{"compound": "rhombohedral zirconium dichloride (0001)/cubic cesium lead bromide (100), fit 2", "method": "r2SCAN+rVV10", "work of separation [J/m2]": 0.232, "shortest nearest-neighbor distance across the interface [Å]": 3.49, "interface dipole potential [eV]": -0.177}
{"compound": "Fm-3m SrS(100) on F-43m CdS(100), fit 2", "method": "r2SCAN+rVV10", "work of separation [J/m2]": 0.783, "shortest nearest-neighbor distance across the interface [Å]": 2.61, "interface dipole potential [eV]": -1.32}
{"compound": "double-layer WS2", "method": "r2SCAN+rVV10", "remark": "this method failed a lab check: work of separation", "work of separation [J/m2]": 0.346}
{"compound": "P21/m Ta2Se3(10-1) on P-6m2 TaN(10-10)", "method": "r2SCAN+rVV10", "work of separation [J/m2]": 0.486, "shortest nearest-neighbor distance across the interface [Å]": 3.13, "contact potential V_c [eV]": -0.881}
{"compound": "F-43m ZnSe(100) on P4/nmm Ba2OTe(001)", "method": "r2SCAN+rVV10", "work of separation [J/m2]": 0.537, "shortest nearest-neighbor distance across the interface [Å]": 2.66, "interface dipole potential [eV]": 1.79}
{"compound": "Pnma CaSnO3(001) on Pm-3m BaSnO3(110)", "method": "r2SCAN+rVV10", "work of separation [J/m2]": 3.12, "shortest nearest-neighbor distance across the interface [Å]": 2.04, "interface dipole potential [eV]": -0.0253}
{"compound": "L12 NbIr3 (110)/orthorhombic Ca3SiO (100)", "method": "r2SCAN+rVV10", "remark": "this method failed a lab check: work of separation", "work of separation [J/m2]": 2.69}
{"compound": "tetragonal zirconium trialuminide (001)/fcc palladium (100)", "method": "r2SCAN+rVV10", "work of separation [J/m2]": 5.99, "shortest nearest-neighbor distance across the interface [Å]": 2.50, "contact potential V_c [eV]": -1.00}
{"compound": "rutile iridium oxide (100)/rhombohedral trinickel diselenide (10-11)", "method": "r2SCAN+rVV10", "work of separation [J/m2]": 1.34, "shortest nearest-neighbor distance across the interface [Å]": 1.86, "contact potential V_c [eV]": 1.65}
{"compound": "trigonal titanium diselenide (0001)/orthorhombic BaPdS2 (110)", "method": "r2SCAN+rVV10", "remark": "this method failed a lab check: work of separation", "work of separation [J/m2]": 0.459}
{"compound": "cubic SiC2N4 (110)/cubic beryllium sulfide (110)", "method": "r2SCAN+rVV10", "work of separation [J/m2]": 0.815, "shortest nearest-neighbor distance across the interface [Å]": 1.58, "interface dipole potential [eV]": -0.0957}
{"compound": "cubic CoGa (111)/orthorhombic Ag2BaSnSe4 (010)", "method": "r2SCAN+rVV10", "remark": "this method failed a lab check: work of separation", "work of separation [J/m2]": 1.91}